First-principles data

r²SCAN predicts that MgCu2SiSe2S2 (Fmm2, No. 42) has a powder d of 6.12 pm/V, a largest d with pump and harmonic polarised alike of 10.1 pm/V and a Miller ratio of 0.035 pm/V.
r2SCAN + spin-orbit coupling gives hole carriers in PtBaGe (P213, No. 198) (remark: The undoped crystal's own electrons and holes change the coefficient by 10 μV/K or more up to 10²¹ per cm³ at 300 K, up to 10²¹ at 600 K and up to 10²¹ at 900 K, and the second set's often at heavier doping and lower temperature too. Those values hang on the overlap, and on giving electrons and holes the same relaxation time. HSE06 gives these bands no gap) a highest power factor over relaxation time (300 K) of 0.34 ×10¹⁰ W/(m K² s), a highest power factor over relaxation time (600 K) of 1.8 ×10¹⁰ W/(m K² s) and a highest power factor over relaxation time (900 K) of 4.2 ×10¹⁰ W/(m K² s).